Simulation summary

With rSCAN, we obtain for CuPdLa2 in #123 a computed energy gap of 0.00 eV.
With hybrid DFT (HSE06), we obtain for ordered BaSrSi0.5Ge0.5 in #115 a computed energy gap of 0.54 eV.